Computed values

DFT-r2SCAN run on Mg4Sb2N [I4/mmm, No. 139] finished: formation energy from the elements = -0.60 eV/atom
DFT-r2SCAN run on Ca3Ga3Si2SbO14 [P321, No. 150], biaxially strained by -1.5% in the (0001) plane finished: electron band mass = 0.46 mₑ
DFT-PBEsol run on NaBa4Ta3O12 [Im-3m], +3% shear strain between [110] and [001] (remark: doubtful: the result may have an error that comes from the set-up or the analysis) finished: electron band mass = 0.77 mₑ
PET-OMat-S (machine-learned potential) run on UCoSn5 [P4/mmm, No. 123] finished: second-order elastic constant C44 = 16.86 GPa, Poisson's ratio (Hill) = 0.346, longitudinal acoustic velocity (polycrystalline average) = 3.249 km s⁻¹, transverse wave speed cT in a polycrystalline solid = 1.577 km s⁻¹, ΘD (elastic) = 185.8 K